First-principles data

compound & case & method & remark & result \\
\hline
the aqueous cleavage of the Si-N bond of Si(NH2)3-N(CH3)2 (a cluster model of SiCN) by F⁻ & 3 further explicit waters, etchant at 1 mol/L, associative path & r2SCAN-D4/SMD//B3LYP-D4 & this method missed its lab check; the change with temperature is unreliable; ωB97M-V's Si-N barriers are far below those from measured etch rates & log10 k (Eyring, per bond, k in s⁻¹, 80 °C, 1 M etchant) 1.5 \\
the aqueous cleavage of the Si-O bond of Si(OH)2F-OSi(OH)3 (a cluster model of SiO2) by HF2⁻ & 3 further explicit waters, etchant at 1 mol/L, associative path & DLPNO-CCSD(T)/CBS//B3LYP-D4 plus ωB97M-V/SMD solvation & this method missed its lab check; the change with temperature is unreliable & log10 k (Eyring, per bond, k in s⁻¹, 80 °C, 1 M etchant) 5.4 \\
Si–N bond cleavage in SiF$_{3}$-NH$_{2}$ (silicon nitride cluster model) via acid hydrolysis with aqueous H$_{3}$O⁺ & 3 added explicit waters, c(etchant) = 1 mol/L, along the associative path & r2SCAN-D4/SMD//B3LYP-D4 & this method missed its lab check; the change with temperature is unreliable; probably too high, as the hydronium must stay beside the bond; ωB97M-V's Si-N barriers are far below those from measured etch rates & log10 k (Eyring, per bond, k in s⁻¹, 80 °C, 1 M etchant) 3.9; log10 k (Eyring, per bond, k in s⁻¹, 160 °C, 1 M etchant) 3.6 \\
H$_{3}$PO$_{4}$-induced splitting of TiF$_{3}$-OTi(OH)$_{3}$ (TiO$_{2}$ model cluster) at its Ti–O bond under aqueous conditions & 3 extra explicit H2O, [etchant] = 1 M, incoming ligand coordinates to the metal first & ωB97M-V/C-PCM//B3LYP-D4 & this method missed its lab check; the change with temperature is unreliable; the metal has fewer neighbors than in many solids, so may react far more easily than its film; the metal may hold too few waters; ωB97M-V's barriers on metals are below measured ones; forms with a further bridge, which can be much lower, were left out & log10 k (Eyring, per bond, k in s⁻¹, 80 °C, 1 M etchant) 6.4; log10 k (Eyring, per bond, k in s⁻¹, 160 °C, 1 M etchant) 7.7 \\
Si–C bond cleavage in the SiC or SiCO cluster model Si(OH)$_{3}$-CH$_{2}$CH$_{2}$SiH$_{3}$ by HF in aqueous solution & 3 added explicit waters, c(etchant) = 1 mol/L, along the associative path & ωB97M-V/C-PCM//B3LYP-D4 & this method missed its lab check; the change with temperature is unreliable & log10 k (Eyring, per bond, k in s⁻¹, 80 °C, 1 M etchant) -13.6 \\
acid hydrolysis of the Si–Cl bond in SiH(SiH$_{3}$)$_{2}$–Cl (a cluster model of halogen-etched silicon) by H$_{3}$O⁺ in aqueous solution & 1 M etchant, +3 explicit H2O, direct reaction, no adduct formed & LC-ωPBE-D3(BJ)/SMD//B3LYP-D4 & this method missed its lab check; the change with temperature is unreliable; probably too high, as the hydronium must stay beside the bond & log10 k (Eyring, per bond, k in s⁻¹, 80 °C, 1 M etchant) -4.9; log10 k (Eyring, per bond, k in s⁻¹, 160 °C, 1 M etchant) -3.5 \\
aqueous reaction Si(NH$_{2}$)$_{3}$-NH$_{2}$ + F⁻ (Si–N cleavage, SiN_x cluster model) & 3 added explicit waters, c(etchant) = 1 mol/L, along the associative path & LC-ωPBE-D3(BJ)/SMD//B3LYP-D4 & this method missed its lab check; the change with temperature is unreliable; ωB97M-V's Si-N barriers are far below those from measured etch rates & log10 k (Eyring, per bond, k in s⁻¹, 80 °C, 1 M etchant) -0.8 \\
the aqueous cleavage of the Ga-O bond of Ga(OH)2(H2O)-OSn(OH)3 (a cluster model of an oxide of In, Ga, Zn or Sn, such as IGZO or ITO) by OH⁻ & 3 further explicit waters, etchant at 1 mol/L, hydrolysis & LC-ωPBE-D3(BJ)/SMD//B3LYP-D4 & this method missed its lab check; the change with temperature is unreliable; the metal has fewer neighbors than in many solids, so may react far more easily than its film; the metal may hold too few waters; ωB97M-V's barriers on metals are below measured ones; forms with a further bridge, which can be much lower, were left out & log10 k (Eyring, per bond, k in s⁻¹, 80 °C, 1 M etchant) 9.2 \\